{"compound": "[Zr(C₂H₃O₂)(OH)(H₂O)₅]²⁺(aq)", "system": "dodecahedral, singlet, ligand bound by 2 carboxyl O; ligand, in any protonation state: acetate", "method": "ωB97M-V/SMD//B3LYP-D4 with no outer waters", "lowest Wiberg bond index (WBI) among the Zr–carboxyl O bonds": 0.32, "highest Zr–O(carboxyl) Wiberg bond order": 0.41, "WBO(Zr–OH)": 0.97, "min. Zr–O(aqua) Wiberg bond order (WBO)": 0.35, "greatest Zr–O_w Wiberg index among the water ligands": 0.38}